[HSE06] Cu5FeSc6O13 (copper iron scandium oxide) in P-6m2: atomic volume = 12.5 A^3/atom